{"compound": "amorphous In-Ga-Zn-O (In:Ga:Zn = 1:3:6)", "system": "In atom (neighbours O at 2.07, 2.07, 2.12, 2.13 and 2.20 Å; nearest metal Zn at 3.18 Å; 5.12 Å from the defect) at an O vacancy (charge +1; the missing O was bonded to 2 Ga and 1 Zn; nearest metals Ga at 1.1 Å, Ga at 2.1 Å, Zn at 2.4 Å, Zn at 3.1 Å and Zn at 3.6 Å)", "method": "HSE06 on r²SCAN geometries", "remark": "not checked against measurements; a learned potential made the glass; this method's Ga and In couplings were 30 to 70% too small in two measured radicals; the isotropic part lacks core polarization; this form is never the stable one in HSE06", "isotropic hyperfine constant A_iso of ¹¹⁵In [MHz]": 28.2, "¹¹⁵In A-tensor principal value (smallest by absolute value) [MHz]": 26.3, "principal hyperfine parameter Aii of ¹¹⁵In (second largest in magnitude) [MHz]": 26.8, "principal hyperfine parameter Aii of ¹¹⁵In (largest in magnitude) [MHz]": 31.5}
{"compound": "clean Ru(0001) surface", "system": "reaction Ru(dmbd)(CO)3 → Ru(dmbd)(CO)2* + CO* (Ru(dmbd)(CO)3 = tricarbonyl(2,3-dimethylbutadiene)ruthenium) at a full inhibitor layer of butylphosphonic acid (bound by BuPO3H2 → PC4H10O3* + ½ H2; 5.7 per nm²), 1.57 nm² supercell", "method": "optB88-vdW//r²SCAN+rVV10", "remark": "not checked against measurements; a surface atom is drawn up, over an unknown barrier; includes a rearrangement of the surface; other bonds change too; the reference layer relaxed to a lower form; the top may be a constrained point on the way into the layer", "ΔE‡ relative to the separated reactants [eV]": 4.99}
{"compound": "dissociation of [Cu(C2H3N3)(H2O)2]⁺ into [Cu(C2H3N3)(OH)], H2O and H⁺ in water", "system": "ligand, in any protonation state: 1,2,4-triazole", "method": "ωB97M-V/SMD//B3LYP-D4 with no outer waters and a literature proton hydration energy", "remark": "this method missed its lab check; the method's mean absolute error on like measurements is 4.1 log units", "−log₁₀ Ka (T = 25 °C)": 5.7, "ΔrG⦵(25 °C) [kJ/mol]": 32.6}
{"compound": "Cu2O (copper(I) oxide)", "space_group": "Pn-3m, cubic", "system": "nearest-neighbor H_i–H_i pair, charge 0, atom: Cu with 1 H at 1.56 Å, 1 O at 1.86 Å and 1 Cu at 2.44 Å, 1.6 Å from the defect", "method": "r²SCAN ΔSCF", "remark": "such values missed their lab check, which had only other elements", "ΔBE(Cu 2p) vs. defect-free bulk [eV]": 0.54, "Cu 2p initial-state CLS vs. defect-free bulk [eV]": 0.43, "final-state term of the Cu 2p CLS (referenced to the defect-free bulk) [eV]": 0.11}
{"compound": "AlN (aluminum nitride)", "system": "C_i, charge +1, spin 1/2, about Cs symmetry, nucleus: Al with 4 N at 1.84 to 1.91 Å, 1.91 Å from the atom with the most spin", "method": "r²SCAN on HSE06 geometries", "e²qQ/h of ²⁷Al [MHz]": 14.8, "N↑ − N↓ in the atom's Voronoi cell [electrons]": 0.000}
{"compound": "the gas-phase reaction GeEt4 → GeEt3 + Et", "method": "ωB97M-V//PBE0-D3(BJ)", "bond dissociation enthalpy at 298 K [kJ/mol]": 319.7, "reaction free energy at 298 K and 1 bar [kJ/mol]": 258, "reaction free energy at 500 K and 1 bar [kJ/mol]": 215, "reaction free energy at 700 K and 1 bar [kJ/mol]": 172}
{"compound": "Sn-doped t-HfO2 (P42/nmc, 6.25% Sn on cation sites)", "system": "σ = 0, single SQS configuration, Hf30Sn2O64", "method": "r²SCAN", "remark": "not checked against measurements; the tetragonal cell is distorted, and is tetragonal only on average", "ε∞ (mean)": 4.63}
{"compound": "CrP2 (chromium diphosphide)", "space_group": "C2/m, monoclinic", "system": "r2SCAN-relaxed structure, b < c < a", "method": "HSE06 + Boltzmann transport with a constant mean free path", "remark": "the same calculation in r2SCAN missed its lab check; a component's sign depends on the scattering that is assumed; so anisotropic that a polycrystal's value can lie far from the mean", "low-field ordinary Hall constant at 295 K, averaged over field directions (positive if hole-like) [×10⁻¹⁰ m³/C]": 1.51}
{"compound": "am-Ga2O3", "system": "Ga atom (bonded to 5 O; 2.67 Å from the defect) at an O vacancy (charge +2; the missing O was bonded to 3 Ga; nearest metals Ga at 2.2 Å, Ga at 2.4 Å, Ga at 2.7 Å, Ga at 3.4 Å and Ga at 3.5 Å)", "method": "LAK on r²SCAN geometries", "remark": "such values missed their lab check; a learned potential made the glass", "⁷¹Ga C_Q [MHz]": 19.2}
{"compound": "C-type yttria", "system": "v_O, charge -1, spin 1/2, about C1 symmetry, nucleus: Y with 6 O at 2.24 to 2.38 Å, 3.9 Å from the atom with the most spin", "method": "PBEsol on HSE06 geometries", "N↑ − N↓ in the atom's Voronoi cell [electrons]": 0.079}
{"compound": "interstitial H in amorphous In-Ga-O with an In/Ga atomic ratio of 1/1", "system": "charge -1, hydroxyl O bonded to In at 2.12 and 2.17 Å, next O at 2.31 Å from H", "method": "r²SCAN", "remark": "a learned potential made the glass; this method's wavenumbers just missed their lab check", "harmonic O–H stretch wavenumber [cm-1]": 3682, "r(O–H) [angstrom]": 0.969, "net atomic charge of H from Bader analysis [e]": 0.59}
{"compound": "zinc-blende Si0.5Ge0.5", "system": "B_i, an ordered alloy, charge +1, C3v symmetry, local vibrational mode: the 2nd highest of 3 found about its light atoms, mostly of atoms other than the defect's B, in a phonon gap", "method": "RPBE at r²SCAN's lattice", "remark": "its lab check passed, but had no case like this; the structure may be metastable in r2SCAN; further local modes may be missing", "harmonic mode frequency ω (64-site supercell, Brillouin zone sampled at one point) [cm-1]": 269}